Calculated properties

| Formula | Symmetry | Method | Result |
|---|---|---|---|
| La3PtGa10 | Pmmm, orthorhombic | r²SCAN | interband imaginary permittivity ε″ at 0.5 eV 38; interband imaginary permittivity ε″ at 0.75 eV 37; interband imaginary permittivity ε″ at 1 eV 31; interband imaginary permittivity ε″ at 1.25 eV 33; interband imaginary permittivity ε″ at 1.5 eV 29; interband imaginary permittivity ε″ at 2 eV 22 |
| TiNiRhIn | I-4m2, tetragonal | r²SCAN | interband imaginary permittivity ε″ at 3 eV 24; interband imaginary permittivity ε″ at 5 eV 8.6 |
| Sc4Mg3Rh | P4/mmm, tetragonal | r²SCAN | interband imaginary permittivity ε″ at 3 eV 8.1; interband imaginary permittivity ε″ at 5 eV 7.6 |
| SrCu4Sb2 | R-3m, rhombohedral | r²SCAN | interband imaginary permittivity ε″ at 0.5 eV 9.6; interband imaginary permittivity ε″ at 0.75 eV 11; interband imaginary permittivity ε″ at 1 eV 7.7; interband imaginary permittivity ε″ at 1.25 eV 7.0; interband imaginary permittivity ε″ at 1.5 eV 11; interband imaginary permittivity ε″ at 2 eV 17 |